First-principles data

Compound	Space group	Functional	Remark	Lowest optical phonon at the zone centre (negative if imaginary) [cm⁻¹]
rhombohedral MgY₂CoO₆	#148	DFT (PBEsol)	-	100.4
monoclinic K₂CdCl₄	#12	DFT (PBEsol)	-	63.82
monoclinic Cu₂In₂Sb	#12	PET-MAD-S 1.6 (machine-learned potential)	-	47.00
CrGe2F6	P-1	rVV10	-	54.16
Cs2TeCl4Br2	I4/mmm	PET-OMAD-S (machine-learned potential)	-	27.16
tetragonal CaCu₂Zn₂	#139	SevenNet-0 (machine-learned potential)	-	42.98
orthorhombic La₂AlSi	#26	PET-OMAD-S (machine-learned potential)	-	56.83
monoclinic La₃Pd₂Sn₄	#12	PET-OMat-S (machine-learned potential)	-	33.10
tetragonal In₂GaAl₂Sb₅	#119	PET-OMAD-S+D3(BJ) (machine-learned potential)	-	38.26
MgLaCuGa2	I-4m2	PET-OMAD-S (machine-learned potential)	-	85.13
monoclinic ZrTeS₄	#10	MACE-MPA-0+D3(BJ) (machine-learned potential)	-	39.77
orthorhombic HfPd₂Cu	#59	DFT (PBEsol)	-	95.78
rhombohedral Mn₂Fe₂Co	#160	DFT (r2SCAN)	-	114.0
monoclinic FrRbO₄	#12	DFT (PBEsol)	-	54.49
V5Cr	P63/mmc	DFT (PBEsol)	-	153.3
trigonal FeCo₆Pd	#156	PET-OMat-S (machine-learned potential)	-	42.17
monoclinic V₁₀Mo	#12	DFT (PBEsol)	-	147.1
rhombohedral SrAg₂Zn	#160	DFT (LDA)	-	67.69
monoclinic PdAu₃Sn₆	#14	MACE-MPA-0 (machine-learned potential)	-	19.99
rhombohedral Ru₃Ir₃Co	#160	PET-OMat-S (machine-learned potential)	-	57.21
monoclinic Hg₂Zn₃Se₃Te₂	#8	DFT (PBEsol)	-	23.59
monoclinic RbGeF₂Cl	#11	DFT (PBEsol)	-	31.73
CrCo3	I4/mmm	DFT (PBEsol)	doubtful	200.8
Ti4Fe2As3	Amm2	DFT (PBEsol)	-	122.2
BaGdO2	R-3m	DFT (PBEsol)	-	92.64
trigonal TaWMo₂C₄	#156	DFT (PBEsol)	-	117.4
triclinic Au₆Cu₃Ga₂	#2	DFT (r2SCAN)	-	10.36
tetragonal HfCo₂B₂	#139	DFT (PBEsol)	-	174.8
monoclinic Au₂Ag₃In₂	#12	PET-MAD-S 1.6 (machine-learned potential)	-	43.38
Co2Ni7	P-31m	DFT (PBEsol)	-	130.2
trigonal BaOsFeO₆	#149	DFT (PBEsol)	doubtful	87.93
orthorhombic ZnSi₂O₅	#63	MACE-MPA-0+D3(BJ) (machine-learned potential)	-	101.7